Calculated properties

amorphous phase of In-Ga-Zn-O with 1:2:1 cation stoichiometry, O atom (bonded to 1 In, 1 Ga and 1 Zn; 2.92 Å from the defect) at an O vacancy holding one H (charge +1; as H on metal; the missing O was bonded to 1 In and 2 Ga; nearest metals Ga at 1.8 Å, In at 2.3 Å, Zn at 2.8 Å, Zn at 2.8 Å and Zn at 3.1 Å) by HSE06 on r²SCAN geometries (remark: such values missed their lab check; a learned potential made the glass) => ¹⁷O quadrupole coupling constant (C_Q) 3.87 MHz
amorphous In-Ga-Zn oxide (In:Ga:Zn = 4:1:1), O atom (bonded to 2 In, 1 Ga and 1 Zn; 3.52 Å from the defect) at an O vacancy (charge 0; the missing O was bonded to 2 In, 1 Ga and 1 Zn; nearest metals Zn at 1.7 Å, Ga at 1.7 Å, In at 2.4 Å, In at 2.4 Å and Ga at 3.3 Å) by LAK on r²SCAN geometries (remark: such values missed their lab check; a learned potential made the glass) => ¹⁷O quadrupole coupling constant (C_Q) 2.38 MHz
amorphous In-Ga-Zn oxide (In:Ga:Zn = 3:1:1), O atom (bonded to 3 In and 1 Zn; to 3 In without the defect; 3.39 Å from the defect) at interstitial H (charge +1; as a hydroxyl; nearest metals In at 2.6 Å, Ga at 2.7 Å, In at 2.7 Å, In at 2.8 Å and In at 2.8 Å) by DFT-r2SCAN (remark: such values missed their lab check; a learned potential made the glass) => ¹⁷O quadrupole coupling constant (C_Q) -2.76 MHz, asymmetry η_Q of the quadrupole coupling tensor 0.62
amorphous oxide of Ga and Zn in the atomic ratio 2:1, O atom (bonded to 1 Ga and 2 Zn; 3.71 Å from the defect) at interstitial H (charge +1; as a hydroxyl; nearest metals Ga at 2.3 Å, Zn at 2.5 Å, Zn at 2.5 Å, Ga at 2.9 Å and Ga at 3.1 Å) by DFT-r2SCAN (remark: such values missed their lab check; a learned potential made the glass) => ¹⁷O quadrupole coupling constant (C_Q) 4.46 MHz, asymmetry η_Q of the quadrupole coupling tensor 0.44